Calculated properties

Mg4 O1 Te7 [R3] | LDA (remark: doubtful: the cell and its end members may not have kept one structure) | E_mix (ref. MgO₂ and MgTe₂, both Pa3̄): 38.56 meV/atom
Cd3 Mg2 S6 Zn1 [P4̄m2] | PBEsol | theoretical band gap: 1.76 eV